Simulation summary

formula & symmetry & case & theory & result & measured \\
\hline
Nb3Si2 & #127 & - & DFT-r2SCAN & crystal density 7.01 g cm⁻³; energy above the lowest-energy combination of other phases 16 meV atom⁻¹; cohesive energy Ec 6.43 eV per atom; N(EF) 0.66 per eV per atom & - \\
K2Pb2O3 & I213 & - & r²SCAN+rVV10 & crystal density 6.18 g cm⁻³; energy above the lowest-energy combination of other phases -55 meV atom⁻¹; cohesive energy Ec 3.80 eV per atom & density 5.98 g/cm³ (cubic) \\
Mg7O48SbTa16 & #69 & - & DFT-HSE06 & crystal density 7.88 g cm⁻³; energy above the lowest-energy combination of other phases 46 meV atom⁻¹ & - \\
AgGaS2 & Pna21 & - & DFT-r2SCAN & crystal density 4.64 g cm⁻³; energy above the lowest-energy combination of other phases -68 meV atom⁻¹; cohesive energy Ec 3.52 eV per atom & AgGaS2 (chalcopyrite, I-42d): density 4.7 g/cm³ (298 K) \\
MgPd5Se & #123 & - & DFT-r2SCAN & crystal density 9.44 g cm⁻³; energy above the lowest-energy combination of other phases -14 meV atom⁻¹; cohesive energy Ec 3.97 eV per atom; N(EF) 0.35 per eV per atom & - \\
Fe2VSe3 & P21/m & - & r²SCAN+rVV10 & crystal density 5.48 g cm⁻³; energy above the lowest-energy combination of other phases 41 meV atom⁻¹; cohesive energy Ec 4.40 eV per atom & - \\
CeMnO4Rb2 & #10 & - & r²SCAN+U & crystal density 5.38 g cm⁻³; energy above the lowest-energy combination of other phases 56 meV atom⁻¹ & - \\
Ca9O2Sn3 & #164 & - & DFT-r2SCAN & crystal density 3.56 g cm⁻³; energy above the lowest-energy combination of other phases 20 meV atom⁻¹; cohesive energy Ec 3.88 eV per atom & - \\
C4HfNb3 & #221 & - & DFT-r2SCAN & crystal density 9.10 g cm⁻³; energy above the lowest-energy combination of other phases 13 meV atom⁻¹; cohesive energy Ec 7.76 eV per atom; N(EF) 0.31 per eV per atom & - \\
Bi2O4Sr & #12 & - & r²SCAN+rVV10 & crystal density 7.59 g cm⁻³; energy above the lowest-energy combination of other phases -23 meV atom⁻¹; cohesive energy Ec 4.51 eV per atom & density 7.392 g/cm³ (from XRD lattice parameters) \\
Ga2GeSe & #122 & - & r²SCAN+rVV10 & crystal density 5.15 g cm⁻³; energy above the lowest-energy combination of other phases -1 meV atom⁻¹; cohesive energy Ec 3.55 eV per atom & - \\
R-116 & #12 & - & r²SCAN+rVV10 & crystal density 2.49 g cm⁻³; energy above the lowest-energy combination of other phases 66 meV atom⁻¹; cohesive energy Ec 4.43 eV per atom & - \\
Cd3Pd & #139 & - & DFT-r2SCAN & crystal density 9.93 g cm⁻³; energy above the lowest-energy combination of other phases 22 meV atom⁻¹; cohesive energy Ec 2.08 eV per atom; N(EF) 0.27 per eV per atom & - \\
Al3FeY2 & #166 & - & DFT-r2SCAN & crystal density 4.48 g cm⁻³; energy above the lowest-energy combination of other phases 25 meV atom⁻¹; cohesive energy Ec 4.37 eV per atom; N(EF) 0.77 per eV per atom & - \\
chromium monosilicide & #198 & spin-unpolarized & DFT-r2SCAN & crystal density 5.62 g cm⁻³; cohesive energy Ec 4.20 eV per atom; N(EF) 0.955 per eV per atom & CrSi (cubic, P213): density 5.43 g/cm³ (theoretical density) \\
CrLuO4 & #88 & - & r²SCAN+U & crystal density 7.17 g cm⁻³; energy above the lowest-energy combination of other phases 7 meV atom⁻¹ & - \\
Cd2SeTe & #115 & - & r²SCAN+rVV10 & crystal density 5.70 g cm⁻³; energy above the lowest-energy combination of other phases 14 meV atom⁻¹; cohesive energy Ec 2.56 eV per atom & - \\
EuIn5Ni & #123 & - & BEEF-vdW & crystal density 7.59 g cm⁻³; energy above the lowest-energy combination of other phases 0 meV atom⁻¹; N(EF) 0.44 per eV per atom & - \\
Ca3CuSi2 & Pnma & - & r²SCAN+rVV10 & crystal density 2.77 g cm⁻³; energy above the lowest-energy combination of other phases 48 meV atom⁻¹; cohesive energy Ec 3.85 eV per atom; N(EF) 0.55 per eV per atom & - \\
CdSb4Se7 & #12 & - & r²SCAN+rVV10 & crystal density 5.87 g cm⁻³; energy above the lowest-energy combination of other phases 18 meV atom⁻¹; cohesive energy Ec 2.96 eV per atom & - \\
iron trigallide & #136 & - & r²SCAN+rVV10 & crystal density 7.16 g cm⁻³; energy above the lowest-energy combination of other phases -21 meV atom⁻¹; cohesive energy Ec 3.61 eV per atom & - \\
CoScSi2Zr & #12 & - & DFT-r2SCAN & crystal density 5.25 g cm⁻³; energy above the lowest-energy combination of other phases -2 meV atom⁻¹; cohesive energy Ec 5.62 eV per atom; N(EF) 0.43 per eV per atom & - \\
CoHfZn & #74 & - & DFT-r2SCAN & crystal density 11.30 g cm⁻³; energy above the lowest-energy combination of other phases 78 meV atom⁻¹; cohesive energy Ec 4.42 eV per atom; N(EF) 0.60 per eV per atom & - \\
strontium metatantalate & #62 & - & DFT-r2SCAN & crystal density 7.64 g cm⁻³; energy above the lowest-energy combination of other phases -30 meV atom⁻¹; cohesive energy Ec 7.16 eV per atom & - \\
MnTe2O5 & P42/nbc & - & r²SCAN+U & crystal density 5.14 g cm⁻³; energy above the lowest-energy combination of other phases 3 meV atom⁻¹ & - \\
NiHf2N2 & I4/mmm & - & DFT-r2SCAN & crystal density 12.62 g cm⁻³; energy above the lowest-energy combination of other phases -25 meV atom⁻¹; cohesive energy Ec 6.95 eV per atom; N(EF) 0.33 per eV per atom & - \\
C4Lu2NiSc & #71 & - & DFT-r2SCAN & crystal density 8.65 g cm⁻³; energy above the lowest-energy combination of other phases 64 meV atom⁻¹; cohesive energy Ec 6.41 eV per atom; N(EF) 0.25 per eV per atom & - \\
GeMgPt5 & #123 & - & DFT-r2SCAN & crystal density 16.06 g cm⁻³; energy above the lowest-energy combination of other phases 0 meV atom⁻¹; cohesive energy Ec 5.40 eV per atom; N(EF) 0.60 per eV per atom & - \\
GaGe2U & #123 & - & DFT-r2SCAN & crystal density 9.89 g cm⁻³; energy above the lowest-energy combination of other phases -13 meV atom⁻¹; cohesive energy Ec 4.39 eV per atom; N(EF) 0.64 per eV per atom & - \\
NiRhP6 & C2/m & - & DFT-r2SCAN & crystal density 4.64 g cm⁻³; energy above the lowest-energy combination of other phases 27 meV atom⁻¹; cohesive energy Ec 4.27 eV per atom; N(EF) 0.39 per eV per atom & - \\
Si3Te2Se & P-3m1 & - & r²SCAN+rVV10 & crystal density 5.14 g cm⁻³; energy above the lowest-energy combination of other phases 399 meV atom⁻¹; cohesive energy Ec 3.47 eV per atom; N(EF) 0.12 per eV per atom & - \\
Ga12MgY4 & #229 & - & r²SCAN+rVV10 & crystal density 6.20 g cm⁻³; energy above the lowest-energy combination of other phases 42 meV atom⁻¹; cohesive energy Ec 3.82 eV per atom; N(EF) 0.44 per eV per atom & - \\